Calculated properties

intermetallic Ca₄Pd₂Ag₃ (space group P3̄m1)
functional: DFT-r2SCAN
electronic density of states at the Fermi level N(E_F): 0.40 per eV per atom

C₄H₁₆B₅NO₁₁ (space group P1)
functional: r²SCAN + spin-orbit coupling
spin-splitting energy ΔE (VB): 0.00 meV
SOC-induced conduction-band spin splitting: 0.00 meV

lithium cerium indium sulfide Li₃Ce₃InS₈ (space group R3̄m)
functional: DFT-HSE06
calculated lowest direct bandgap: 1.26 eV

Hf2ZrPd4P4 (space group Pm)
functional: DFT-r2SCAN
remark: metallic, and in good metals electrons carry most of the heat
Pugh's ductility index (B/G): 2.22
longitudinal sound velocity: 5.18 km/s
shear wave velocity: 2.75 km/s
Debye sound velocity v_D: 3.07 km/s
Debye temperature θ_D: 358 K
lower limit of lattice thermal conductivity: 0.91 W m⁻¹ K⁻¹